r2SCAN+rVV10 with HSE06 band edges gives a vertical GaTe/BiTeI heterostructure of monolayers (remark: this method failed a lab check: barrier for holes) a hole barrier from the lower sheet into the upper of -0.640 eV. r2SCAN+rVV10 with HSE06 band edges gives arsenene on MgAl2Se4 (remark: this method failed a lab check: barrier for holes) a hole barrier from the lower sheet into the upper of 0.284 eV. r2SCAN+rVV10 with HSE06 band edges predicts that a vertical BiTeI/MoS2 heterostructure of monolayers (remark: this method failed a lab check: barrier for holes) has a hole barrier from the lower sheet into the upper of 0.073 eV. r2SCAN+rVV10 with HSE06 band edges gives a vertical BiTeBr/BiOBr heterostructure of monolayers (remark: this method failed a lab check: barrier for holes) a hole barrier from the lower sheet into the upper of -0.991 eV. r2SCAN+rVV10 with HSE06 band edges gives BiITe on WSi2N4 (remark: this method failed a lab check: barrier for holes) a hole barrier from the lower sheet into the upper of -0.002 eV. r2SCAN+rVV10 with HSE06 band edges gives a vertical SnS/BiClTe heterostructure of monolayers (remark: this method failed a lab check: barrier for holes) a hole barrier from the lower sheet into the upper of -0.758 eV. r2SCAN+rVV10 with HSE06 band edges gives a vertical Sb2Te3/BiBrTe heterostructure of monolayers (remark: this method failed a lab check: barrier for holes) a hole barrier from the lower sheet into the upper of -0.668 eV. r2SCAN+rVV10 with HSE06 band edges predicts that a vertical Bi2Se3/WSe2 heterostructure of monolayers (remark: unreliable, as it has next to no gap; this method failed a lab check: barrier for holes) has a hole barrier from the lower sheet into the upper of 0.990 eV.